r²SCAN+U gives SrCa3FeO5 (P2/m) a volume of 14 Å³/atom.
Measurements on Sc2(SO4)3 (R-3) find a formation enthalpy of -3688 kJ/mol. r2SCAN gives rhombohedral Sc2(SO4)3 (No. 167) an energy of formation of -2.2 eV/atom.
r2SCAN gives tetragonal VRuAs (No. 129) a density of 8.43 g/cm³, a cohesive energy of 4.97 eV/atom and a states at Fermi level of 0.428 per eV per atom.
r²SCAN+U predicts that Cs2Co2O5 (C2) has a largest atomic moment of 2.79 μB, a magnetisation of 0.00 T and a lead of parallel spins over the best other order of -436 meV per magnetic atom.
r²SCAN+U predicts that orthorhombic CoO2 (No. 46) has a largest atomic moment of 2.80 μB, a magnetisation of 0.00 T and a lead of parallel spins over the best other order of -688 meV per magnetic atom.
r2SCAN predicts that hexagonal CsK2Cd3P3 (No. 189) has an energy of formation of -0.4 eV/atom.
r2SCAN gives Os3As2P4 (Pnnm) an energy of formation of -0.5 eV/atom.
r2SCAN predicts that orthorhombic RhH2 (No. 58) has a net moment of 0.0 μB/atom.
r²SCAN+U+rVV10 gives monoclinic MgMn3AsCl5 (No. 11) a net moment of 0.0 μB/atom.
r²SCAN+U predicts that monoclinic Tl2CoO3 (No. 4) has an energy of formation of -0.9 eV/atom.
PBEsol predicts that ZrNi4Ru (F-43m) has a density of 9.54 g/cm³ and a states at Fermi level of 1.28 per eV per atom.
r2SCAN gives FeCrO4 (Cmcm) a density of 4.05 g/cm³, a cohesive energy of 5.02 eV/atom and a states at Fermi level of 0.26 per eV per atom.
r2SCAN gives cubic Tl3NbSe4 (No. 217) a net moment of 0.0 μB/atom.
r2SCAN predicts that orthorhombic Ca3La3Sb4 (No. 65) has a net moment of 0.1 μB/atom.
HSE06 predicts that monoclinic AgAuBr4 (No. 15) has a calculated band gap of 1.3 eV.
HSEsol gives monoclinic NaY2InS4 (No. 10) a volume of 24 Å³/atom.